First-principles data

Within DFT (PBE), the (010) surface of InAlO3 (Cc) (12.3 Å film) is found to have an electron affinity of 4.42 eV.

A two-dimensional (2D) nanosheet of 2H-WTe2 (N = 3 layers) was studied in HSE06@PBE, where its electron affinity equals 3.38 eV.

alpha-Sn(001) (H-capped slab of thickness 6.5 Å) was studied in DFT (PBEsol), where its electron affinity equals 3.87 eV.

The (100) surface of Si3CGe2 (Imm2) (9.0 Å film) was studied in DFT (PBEsol), where its electron affinity equals 4.85 eV.

Bi2Se3(100) (#62) (t_film = 11.7 Å) was studied in HSE06@PBE, where its electron affinity equals 4.09 eV.

Within HSE06@PBE, the (11-20) surface of GaBN2 (P3m1) (8.6 Å film) is found to have an electron affinity of 2.68 eV.

Within WC, wurtzite AlP(11-20) (#186) (t_film = 7.7 Å) is found to have an electron affinity of 4.07 eV.

Within DFT-LDA, ordered PbS0.5Se0.5(11-20) (#166) (t_film = 4.2 Å) is found to have an electron affinity of 3.34 eV.

Within DFT (PBEsol), t-ZrO2(101) (t_film = 11.8 Å) is found to have an electron affinity of 3.19 eV. In the lab, ZrO2 (phase not stated) shows an electron affinity of 2.4 eV.

ordered MgS0.5Se0.5(11-20) (#166) (t_film = 9.4 Å) was studied in DFT (PBEsol), where its electron affinity equals 3.81 eV.

Within DFT (PBE), the (11-20) surface of GaAlBAs3 (P3m1) (7.7 Å film) is found to have an electron affinity of 4.28 eV.

Within HSE06@PBE, wurtzite CdS(10-10) (#186) (t_film = 14.6 Å) is found to have an electron affinity of 4.41 eV. Experimentally, CdS (P63mc) has an electron affinity of 4.5 eV.

Within HSE06@PBE, MgO2(11-20) (#166) (t_film = 7.9 Å) is found to have an electron affinity of 1.67 eV.

A two-dimensional (2D) nanosheet of In3Se2S (#8) (N = 2 layers) was studied in HSE06@PBE, where its electron affinity equals 4.39 eV.

The (010) surface of In3AlGaP5 (Cm) (6.0 Å film) was studied in DFT (PBEsol), where its electron affinity equals 4.83 eV.

Within r2SCAN+rVV10, the (11-20) surface of Cd2HgZn2S5 (R3m) (6.0 Å film) is found to have an electron affinity of 4.04 eV.